First-principles data

Compound & Symmetry & Case & Theory & Remark & Result \\
\hline
tetragonal PdO & P42/mmc & neutral Pd vacancy, 32-atom cell & vdW-DF2 & - & calculated energy gap between occupied and unoccupied states 0.000 eV \\
rhombohedral MoO$_{2}$ & R3m & Se$_\text{O}$ center (site 1 of 2), 1 in 24 & HSE06+D3(BJ) & - & calculated maximum gap around the Fermi energy 1.219 eV; calculated energy gap between occupied and unoccupied states 1.219 eV \\
monoclinic MgZn$_{2}$Se$_{2}$Te & Cm & - & GLLB-SC & - & calculated E$_{g}$^dir 2.527 eV \\
monoclinic MgPd$_{3}$P & P2$_{1}$/m & - & r²SCAN+rVV10 & - & atomic volume 15.4 Å³/atom \\
SrHfIr2Al & I-4m2 & (100) surface, 4.2 Å film & r2SCAN meta-GGA & - & average nearest-neighbor distance ⟨d$_{NN}$⟩ 2.571 Å; film thickness (nucleus to nucleus) 2.723 Å; closest atom–atom distance 2.426 Å \\
tetragonal Li$_{4}$NpO$_{5}$ & I4/m & - & r2SCAN meta-GGA & - & polycrystalline shear modulus in the Voigt-Reuss-Hill approximation 59.26 GPa; Hill-averaged Young's modulus 146.0 GPa; elastic modulus C$_{11}$ 152.2 GPa; elastic modulus C$_{12}$ 46.94 GPa; elastic modulus C$_{13}$ 56.93 GPa; elastic modulus C$_{33}$ 198.5 GPa \\
orthorhombic Sc$_{2}$IrInO$_{8}$ & Cmmm & V$_\text{O}$ (q = 0) center (next to 1 In and 2 Sc), 24-atom cell & HSE06 hybrid DFT & - & density of states N(E) averaged over approximately E$_{F}$ ± 0.4 eV 0.215 states/eV per atom \\
orthorhombic ScTi$_{3}$(001) surface & Pmmn & 20.9 Å film & DFT-LDA & doubtful: it includes the strain energy of another functional's geometry & surface energy σ 1.79 J/m^2 \\